Calculated properties

Q: What does GFN1-xTB (tight binding) give for SnGe3Si6 (I-4m2) (-3% [110] uniaxial strain) (remark: doubtful: the gap is so narrow that the bands may be crossed or inverted)?
A: The calculated band gap is 0.1 eV.

Q: What does LDA give for Pb4SnTe5 (C2/m) (remark: doubtful)?
A: The conduction-band effective mass is 0.11 mₑ.

Q: What does r2SCAN+rVV10 give for Ca2RuIrGaSi (Pmm2)?
A: The electronic density of states near the Fermi level (within about 0.4 eV) is 0.334 states/eV per atom.

Q: What does r2SCAN give for SrCu2O2 (I41/amd) (+2% uniaxial strain along [001])?
A: The volume per atom is 15 Å^3/atom.

Task: estimate the vdW-DF3-opt2 result for InGaAl2Sb4 (P-4m2).
Answer: formation energy per atom -0.1 eV atom⁻¹

Q: What does PET-OMat-S (machine-learned potential) give for Ca4PI5 (C2/m)?
A: The volume per atom is 37 Å^3/atom.

Task: estimate the HSE06 result for SbGa3P3As (R3m).
Answer: electronic density of states near the Fermi level (within about 0.2 eV) 0.228 states/eV per atom

Q: What does PBEsol give for Ca4NSbTe (Cmcm) (remark: doubtful)?
A: The ⟨ε∞⟩ is 8.631 and the static refractive index n(0) averaged over directions is 2.938.

Task: estimate the r2SCAN+D3(BJ)-ATM result for RhPd5 (P4/mmm).
Answer: calculated band gap 0.0 eV

Q: What does PBEsol+DMFT give for manganese metagermanate (Pmma) (remark: not the ground state)?
A: The maximum PM-phase persistent d-shell moment is 4.821 μB and the max. d-shell μ_inst is 4.840 μB.

Q: What does HSE06 give for NaLi3Be2Te2S2 (Cm)?
A: The volume per atom is 19 Å^3/atom.

Task: estimate the SG4 result for Mg5S4Te (I-4m2) ((001)-plane biaxial strain: -2%).
Answer: low-frequency dielectric constant 7

Q: What does AM05 give for HfRe (Pm-3m)?
A: The formation energy per atom is -0.3 eV atom⁻¹.

Task: estimate the LDA result for CdRhF6 (R-3).
Answer: electronic density of states near the Fermi level (within about 0.2 eV) 0.850 states/eV per atom, DOS spin polarization near EF -92.44 % and maximum site-projected spin moment 0.518 μB

Q: What does PET-OMat-S (machine-learned potential) give for In4GaP4As (Imm2)?
A: The volume per atom is 26 Å^3/atom.

Task: estimate the PBEsol result for Sc9Hf2Zr (Immm) (-2.25% [010] uniaxial strain).
Answer: calculated band gap 0.0 eV